vdW-DF gives Na2CaSnBr6 (space group R3) a calculated smallest direct gap of 3.434 eV.

PET-OMAD-S (machine-learned potential) gives WRh2Al (space group P4/mmm) a volume of 13.8 Å³ per atom.

DFT (r2SCAN) gives Mn5Hg3S8 (space group P3m1) (remark: not the ground state) a density of 4.965 g/cm³, a mean distance to the nearest neighbour of 2.463 Å, a lattice constant a of 4.075 Å, a lattice constant c of 26.35 Å and a mean distance from the Mn site to its 4 nearest neighbours of 2.453 Å.

hybrid DFT (HSE06) gives Ba6SrMg2Ca3 (space group Imm2) a calculated band gap of 0.00 eV.

DFT-PBEsol gives TaVMoRu (space group P4mm) (+1% isotropic strain within the (100) plane) a lowest optical phonon at the zone centre (negative if imaginary) of 120.1 cm⁻¹.

DFT (r2SCAN) gives Pb4MgS5 (space group R-3m) (at 2 gigapascals) a volume of 24.1 Å³ per atom.

PET-OMat-S (machine-learned potential) predicts that MgTaCo2 (space group P4/mmm) (+1.6% biaxial strain in the (001) plane) has an energy relative to the unstrained cell of 4.033 meV/atom and a mean in-plane stress, positive in tension of 2.813 GPa.

optB88-vdW predicts that K2MnCl5Br (space group I4mm) (remark: doubtful: it includes the strain energy of another functional's geometry) has a formation energy of -1.64 eV per atom.

PET-OMat-S (machine-learned potential) predicts that Cu2InGaSeTe3 (space group P1) (at 6 gigapascals) has a lowest optical phonon at the zone centre (negative if imaginary) of 35.89 cm⁻¹.

DFT (r2SCAN) gives Y2CuLiC (space group P4/mmm) a volume of 19.1 Å³ per atom.

PET-OMAD-S (machine-learned potential) gives Ti2VC2Si (space group P63mc) a bulk modulus of 193 GPa.

PBEsol+DMFT gives LiRuCl6 (space group R-3) (remark: not the ground state) a largest lasting moment of a d shell in the paramagnet of 2.331 μB and a largest instantaneous moment of a d shell of 2.676 μB.

DFT-PBEsol predicts that AuZrAsO5 (space group C2/c) (remark: without LO-TO splitting) has a highest zone-center phonon of 870 cm⁻¹.

HISS predicts that Ga7P3As2Sb2 (space group R3m) has a volume of 22.9 Å³ per atom.

DFT-PBEsol gives Pd3CuAg2 (space group P-3m1) a bulk modulus of 162 GPa.

DFT-PBEsol predicts that Ag2MgHgF6 (space group R-3) has a bulk modulus of 66 GPa.

DD-r2SCANH predicts that Na2CdSnTe4 (space group I-4) has a calculated band gap of 2.46 eV.

hybrid DFT (HSE06) predicts that MgAlGaSnAs4 (space group I-4) (at 2 gigapascals) has a calculated band gap of 1.70 eV.

DFT-PBEsol gives MgCd3S2Te2 (space group Pm) (in the unit cell of MgZn3S2Te2) (remark: without LO-TO splitting) a highest zone-center phonon of 418 cm⁻¹.

DFT (r2SCAN) gives orthorhombic lanthanum indate (space group Pnma) (uniaxial [100] strain of -0.75%) a calculated band gap of 3.51 eV.

DFT (r2SCAN) gives RbHS (space group P21/m) (remark: doubtful: two programs disagree under PBEsol) a lowest optical phonon at the zone centre (negative if imaginary) of 35.82 cm⁻¹.

hybrid DFT (HSE06) gives Ca2Mg2AsSe2Cl (space group Imm2) a calculated smallest direct gap of 2.531 eV.

HSE06+D3(BJ) predicts that AgAuBr2Cl2 (space group P-1) (-3% biaxial strain in the (001) plane) has a calculated smallest direct gap of 1.372 eV.

DFT (r2SCAN) gives Tl7InS4 (space group P3m1) a formation energy of -0.44 eV per atom.